Ag2 Cl4 Pd1 (space group Cmce) was studied in HSE06 hybrid DFT, where its electronic part of the relative permittivity (εel) equals 4.02, its refractive index equals 2.00, its birefringence δ equals 0.049, its normal-incidence reflectivity from ε∞ equals 0.112 and its electronic polarizability equals 19.8 Å³ per formula unit.
Within HSE06 hybrid DFT, S2 Se1 (space group P1) is found to have an electronic part of the relative permittivity (εel) of 4.77, a refractive index of 2.18, a birefringence δ of 0.378, a normal-incidence reflectivity from ε∞ of 0.138 and an electronic polarizability of 10.9 Å³ per formula unit.
Al2 Ba1 Te4 (space group I422) was studied in r2SCAN and r2SCAN+rVV10, where its electronic part of the relative permittivity (εel) equals 6.24, its ionic dielectric constant equals 3.56, its refractive index equals 2.50, its birefringence δ equals 0.240, its normal-incidence reflectivity from ε∞ equals 0.183 and its electronic polarizability equals 37.3 Å³ per formula unit.
Ba1 Mg1 Se2 (space group Cmcm) was studied in HSE06 hybrid DFT, where its electronic part of the relative permittivity (εel) equals 4.87, its refractive index equals 2.21, its birefringence δ equals 0.028, its normal-incidence reflectivity from ε∞ equals 0.142 and its electronic polarizability equals 15.8 Å³ per formula unit.
Within r2SCAN meta-GGA, Ca5(PO4)3Cl (space group P63/m) is found to have an electronic part of the relative permittivity (εel) of 2.88, an ionic dielectric constant of 8.62, a refractive index of 1.70, a birefringence δ of 0.007, a normal-incidence reflectivity from ε∞ of 0.067 and an electronic polarizability of 25.1 Å³ per formula unit. Experimentally, it has a refractive index of 1.667 (chlorapatite, hexagonal, at 589 nm, in the basal plane). Experimentally, Ca5(PO4)3Cl (chlorapatite) has a size of the birefringence of 0.0009 (at 589 nm, synthetic).
Within r2SCAN meta-GGA, Al2 As1 P1 (space group P4̄m2) is found to have an electronic part of the relative permittivity (εel) of 7.75, an ionic dielectric constant of 2.10, a refractive index of 2.78, a birefringence δ of 0.003, a normal-incidence reflectivity from ε∞ of 0.222 and an electronic polarizability of 14.3 Å³ per formula unit.
Within HSE06 hybrid DFT, K4 O7 V2 (space group C2/m) is found to have an electronic part of the relative permittivity (εel) of 2.70, a refractive index of 1.64, a birefringence δ of 0.025, a normal-incidence reflectivity from ε∞ of 0.059 and an electronic polarizability of 19.5 Å³ per formula unit.
As1 Ca2 N1 Zn1 (space group P2₁/m) was studied in HSE06 hybrid DFT, where its electronic part of the relative permittivity (εel) equals 7.30, its refractive index equals 2.70, its birefringence δ equals 0.338, its normal-incidence reflectivity from ε∞ equals 0.211 and its electronic polarizability equals 15.8 Å³ per formula unit.
Within r2SCAN and r2SCAN+rVV10, Ge1 Te4 Zr1 (space group Cmc2₁) is found to have an electronic part of the relative permittivity (εel) of 13.5, an ionic dielectric constant of 3.18, a refractive index of 3.67, a birefringence δ of 0.785, a normal-incidence reflectivity from ε∞ of 0.327 and an electronic polarizability of 34.6 Å³ per formula unit.
Within HSE06 hybrid DFT, Ca4Mn3O3(BO3)3(CO3) (space group P63) is found to have an electronic part of the relative permittivity (εel) of 3.40, a refractive index of 1.84, a birefringence δ of 0.091, a normal-incidence reflectivity from ε∞ of 0.088 and an electronic polarizability of 30.5 Å³ per formula unit. Experimentally, Ca4Mn3O3(BO3)3(CO3) (P63) has a refractive index of 1.81 (gaudefroyite, at 589 nm, in the basal plane).
Co1 F8 Y2 (space group C2/m) was studied in r2SCAN+U and HSE06, where its electronic part of the relative permittivity (εel) equals 2.31, its ionic dielectric constant equals 5.98, its refractive index equals 1.52, its birefringence δ equals 0.047, its normal-incidence reflectivity from ε∞ equals 0.043 and its electronic polarizability equals 10.5 Å³ per formula unit.
Cl1 Cu1 H3 O3 Zn1 (space group P2₁/m) was studied in HSE06 hybrid DFT, where its electronic part of the relative permittivity (εel) equals 3.02, its refractive index equals 1.74, its birefringence δ equals 0.042, its normal-incidence reflectivity from ε∞ equals 0.073 and its electronic polarizability equals 9.40 Å³ per formula unit.
Within r2SCAN+rVV10 and HSE06, Cu1 F1 H1 O1 (space group P2₁/c) is found to have an electronic part of the relative permittivity (εel) of 2.75, an ionic dielectric constant of 3.26, a refractive index of 1.66, a birefringence δ of 0.101, a normal-incidence reflectivity from ε∞ of 0.061 and an electronic polarizability of 3.39 Å³ per formula unit.
Ga2 Sr1 Te4 (space group Cccm) was studied in r2SCAN and r2SCAN+rVV10, where its electronic part of the relative permittivity (εel) equals 8.13, its ionic dielectric constant equals 4.04, its refractive index equals 2.85, its birefringence δ equals 0.460, its normal-incidence reflectivity from ε∞ equals 0.231 and its electronic polarizability equals 38.6 Å³ per formula unit.
Within r2SCAN meta-GGA, Ge2 O6 Si1 (space group C2/c) is found to have an electronic part of the relative permittivity (εel) of 2.49, an ionic dielectric constant of 2.21, a refractive index of 1.58, a birefringence δ of 0.038, a normal-incidence reflectivity from ε∞ of 0.050 and an electronic polarizability of 10.7 Å³ per formula unit.
Al2MoF9 (space group P-3m1) was studied in r2SCAN+U and HSE06, where its electronic part of the relative permittivity (εel) equals 1.98, its ionic dielectric constant equals 2.56, its refractive index equals 1.41, its birefringence δ equals 0.006, its normal-incidence reflectivity from ε∞ equals 0.029 and its electronic polarizability equals 9.47 Å³ per formula unit.
Ag2CuPSe4 (space group I-4) was studied in r2SCAN meta-GGA (remark: has imaginary modes), where its electronic part of the relative permittivity (εel) equals 10.2, its refractive index equals 3.19, its birefringence δ equals 0.034, its normal-incidence reflectivity from ε∞ equals 0.274, its electronic polarizability equals 33.6 Å³ per formula unit and its highest polar LO phonon frequency equals 376 cm^-1.
Within HSE06 hybrid DFT, 6H-Ba₃CoSb₂O₉ is found to have an electronic part of the relative permittivity (εel) of 3.81, a refractive index of 1.95, a birefringence δ of 0.033, a normal-incidence reflectivity from ε∞ of 0.104 and an electronic polarizability of 25.0 Å³ per formula unit.
Cu1 O1 Te1 Y1 (space group P4/nmm) was studied in HSE06 hybrid DFT, where its electronic part of the relative permittivity (εel) equals 7.36, its refractive index equals 2.71, its birefringence δ equals 0.185, its normal-incidence reflectivity from ε∞ equals 0.213 and its electronic polarizability equals 12.1 Å³ per formula unit.
Ca1 Mo1 O6 Sb1 (space group C2/c) was studied in HSE06 hybrid DFT, where its electronic part of the relative permittivity (εel) equals 4.03, its refractive index equals 2.01, its birefringence δ equals 0.415, its normal-incidence reflectivity from ε∞ equals 0.112 and its electronic polarizability equals 14.4 Å³ per formula unit.
F6 Fe1 In1 (space group R3̄) was studied in HSE06 hybrid DFT, where its electronic part of the relative permittivity (εel) equals 2.33, its refractive index equals 1.53, its birefringence δ equals 0.019, its normal-incidence reflectivity from ε∞ equals 0.043 and its electronic polarizability equals 7.97 Å³ per formula unit.
Within r2SCAN and r2SCAN+rVV10, La4N2Te2S (space group C2/m) is found to have an electronic part of the relative permittivity (εel) of 7.64, an ionic dielectric constant of 12.5, a refractive index of 2.76, a birefringence δ of 0.128, a normal-incidence reflectivity from ε∞ of 0.220 and an electronic polarizability of 39.1 Å³ per formula unit.
Within r2SCAN meta-GGA, B1 Cu1 S2 (space group P2₁) is found to have an electronic part of the relative permittivity (εel) of 8.20, an ionic dielectric constant of 1.47, a refractive index of 2.86, a birefringence δ of 0.242, a normal-incidence reflectivity from ε∞ of 0.233 and an electronic polarizability of 10.6 Å³ per formula unit.
Bi2 Cl9 Cs3 (space group P3̄m1) was studied in HSE06 hybrid DFT, where its electronic part of the relative permittivity (εel) equals 3.25, its refractive index equals 1.80, its birefringence δ equals 0.002, its normal-incidence reflectivity from ε∞ equals 0.082 and its electronic polarizability equals 47.3 Å³ per formula unit.
Within HSE06 hybrid DFT, N1 O2 Tl1 (space group P3₁21) is found to have an electronic part of the relative permittivity (εel) of 3.72, a refractive index of 1.93, a birefringence δ of 0.053, a normal-incidence reflectivity from ε∞ of 0.101 and an electronic polarizability of 7.46 Å³ per formula unit.
Within HSE06 hybrid DFT, BaSnO2 (space group P21/c) is found to have an electronic part of the relative permittivity (εel) of 4.84, a refractive index of 2.20, a birefringence δ of 0.101, a normal-incidence reflectivity from ε∞ of 0.141 and an electronic polarizability of 10.6 Å³ per formula unit.
Ag1 As2 F12 (space group P1̄) was studied in r2SCAN+rVV10 and HSE06, where its electronic part of the relative permittivity (εel) equals 2.27, its ionic dielectric constant equals 2.28, its refractive index equals 1.51, its birefringence δ equals 0.116, its normal-incidence reflectivity from ε∞ equals 0.041 and its electronic polarizability equals 13.5 Å³ per formula unit.
Within r2SCAN meta-GGA, Hf1 O12 S3 Zn1 (space group R3c) (remark: has imaginary modes) is found to have an electronic part of the relative permittivity (εel) of 2.58, a refractive index of 1.61, a birefringence δ of 0.016, a normal-incidence reflectivity from ε∞ of 0.054, an electronic polarizability of 20.5 Å³ per formula unit and a highest polar LO phonon frequency of 1326 cm^-1.
Ca2 Mg1 O6 Te1 (space group C2/m) was studied in r2SCAN meta-GGA, where its electronic part of the relative permittivity (εel) equals 3.44, its ionic dielectric constant equals 12.4, its refractive index equals 1.85, its birefringence δ equals 0.021, its normal-incidence reflectivity from ε∞ equals 0.090 and its electronic polarizability equals 12.5 Å³ per formula unit.
Within HSE06 hybrid DFT, Ag2 Cr2 Ge1 S6 (space group C2/m) is found to have an electronic part of the relative permittivity (εel) of 6.82, a refractive index of 2.61, a birefringence δ of 0.281, a normal-incidence reflectivity from ε∞ of 0.199 and an electronic polarizability of 35.9 Å³ per formula unit.
Ge1 Hf1 S4 (space group Cmc2₁) was studied in HSE06 hybrid DFT, where its electronic part of the relative permittivity (εel) equals 6.54, its refractive index equals 2.56, its birefringence δ equals 0.489, its normal-incidence reflectivity from ε∞ equals 0.192 and its electronic polarizability equals 20.1 Å³ per formula unit.
Within r2SCAN and r2SCAN+rVV10, orthorhombic antiperovskite Ba₃GeO is found to have an electronic part of the relative permittivity (εel) of 14.1, an ionic dielectric constant of 20.0, a refractive index of 3.75, a birefringence δ of 0.034, a normal-incidence reflectivity from ε∞ of 0.336 and an electronic polarizability of 29.6 Å³ per formula unit.